Calculated properties

With r²SCAN+SOC, we obtain for Nb2Ru2CN (Imma, orthorhombic) (remark: doubtful) an energy of mixing from NbRuN and NbRuC in the P4/nmm structure of 0.216 meV/atom.